Computed values

r2SCAN predicts that VLaS3 (Pnma) has a spin splitting between the valence band edges of 0.19 eV and an opposite-spin conduction band edge above the CBM of 0.10 eV.
r2SCAN+U predicts that Mn2CuCaBa2F14 (C2/c) has a bulk modulus B0 of 60 GPa.
r2SCAN gives Ga12HfY3 (P4/mmm) a calculated band gap in the presence of spin-orbit coupling of 0.00 eV.
r2SCAN gives In4Mg3Y2 (Cmce) an atomic volume of 24.5 A^3/atom.
r2SCAN gives IrCeNaH6 (F-43m) a reflectance (λ = 450 nm) of 11 %, a reflectance (λ = 550 nm) of 15 %, a reflectance (λ = 633 nm) of 23 % and a reflectance (λ = 650 nm) of 23 %.
r2SCAN gives Ta3As (I-4) a reflectance (λ = 450 nm) of 52 %, a reflectance (λ = 550 nm) of 53 %, a reflectance (λ = 633 nm) of 56 % and a reflectance (λ = 650 nm) of 56 %.
r2SCAN+rVV10 predicts that C4H3Cl4O4Rb (P-1) has a calculated Eg of 4.47 eV.
r2SCAN shifted to the HSE06 gap gives InAg2LaF8 (P2/m) an E_onset (direct absorption, α = 1/μm) of 4.46 eV, a calculated onset–gap separation (E_onset − E_gap) of 0.77 eV, an E_onset (direct absorption, α = 10/μm) of 6.97 eV, an α_dir(589 nm) of 0.00 per μm and a photovoltaic efficiency limit of a 0.5 μm film from direct optical transitions of 0.0 %.
r2SCAN predicts that AcBaF5 (C2/c) has a Ba 5p orbital occupancy per atom of 5.9, a centroid of the occupied Ba 5p PDOS (E_VBM = 0) of -8.54 eV, an Ac 6d orbital occupancy per atom of 0.9, a centroid of the occupied Ac 6d PDOS (E_VBM = 0) of -1.77 eV, an Ac 5f orbital occupancy per atom of 0.4 and a centroid of the occupied Ac 5f PDOS (E_VBM = 0) of -1.24 eV.
r2SCAN+rVV10 shifted to the HSE06 gap predicts that C11H15LaO10 (P-1) has an E_onset (direct absorption, α = 1/μm) of 4.23 eV, a calculated onset–gap separation (E_onset − E_gap) of 0.21 eV, an E_onset (direct absorption, α = 10/μm) of 4.27 eV, an α_dir(589 nm) of 0.00 per μm and a photovoltaic efficiency limit of a 0.5 μm film from direct optical transitions of 0.0 %.
r2SCAN gives TaK5O4Cl2 (Amm2) an average electron effective mass of 0.56 m_0.
r2SCAN predicts that Au7Ag (Fm-3m) has an elastic stiffness constant C11 of 163 GPa, an elastic stiffness constant C12 of 140 GPa and an elastic stiffness constant C44 of 31.9 GPa.